Calculated properties

adsorbed N₂ on Ru(0001) bearing 0.6 preadsorbed 4-isopropyltoluene (p-cymene) molecules per nm², 1.59 nm² cell, cymene: p-cymene
functional: optB88-vdW//rev-vdW-DF2
remark: the same calculation in rev-vdW-DF2 missed its lab check on clean surfaces; the clean surface's cell may differ in width
shift in adsorption energy vs. the clean surface (positive if weaker): -0.03 eV